{"formula": "Rh2Ga5", "sg": "#2", "case": "neutral B at an interstitial site (B_i), 28-atom cell, Ga-rich", "xc": "HSE06", "remark": "doubtful: it includes the strain energy of another functional's geometry", "formation energy [eV]": 2.2}
{"formula": "YPdZnGe2", "sg": "I-4m2", "case": "neutral Ge-on-Pd antisite, 25-atom cell, from the pure elements", "xc": "LDA", "remark": "doubtful: it includes the strain energy of another functional's geometry", "formation energy [eV]": 2.7}
{"formula": "Y2PdGa7", "sg": "P4mm", "case": "neutral Ga vacancy (site 1 of 5), 30-atom cell, from the pure elements", "xc": "HSE06", "remark": "doubtful: it includes the strain energy of another functional's geometry", "formation energy [eV]": 0.9}
{"formula": "Al2PAs", "sg": "#12", "case": "neutral Al monovacancy (VAl) (next to 2 Al, 2 As and 4 P), 32-atom cell, from the pure elements", "xc": "PBEsol", "remark": "doubtful", "formation energy [eV]": 1.7}
{"formula": "Hf3ZrS4Se4", "sg": "#10", "case": "neutral Hf monovacancy (VHf) (site 2 of 3), 24-atom cell, from the pure elements", "xc": "TM", "remark": "doubtful: it includes the strain energy of another functional's geometry", "formation energy [eV]": 6.6}
{"formula": "La3Al2I2", "sg": "P-1", "case": "neutral Al-on-I antisite (next to 5 La), 28-atom cell, from the pure elements", "xc": "r2SCAN+D3(BJ)", "formation energy [eV]": 4.3}
{"formula": "ZrTiSe3Te", "sg": "#156", "case": "neutral antisite Te on the Ti sublattice (TeTi), 54-atom cell, from the pure elements", "xc": "r2SCAN+D3(BJ)", "formation energy [eV]": 3.7}
{"formula": "Ni2AuSn4", "sg": "R-3m", "case": "neutral Ni interstitial, 28-atom cell, from the pure elements", "xc": "LDA", "remark": "doubtful: it includes the strain energy of another functional's geometry", "formation energy [eV]": -0.1}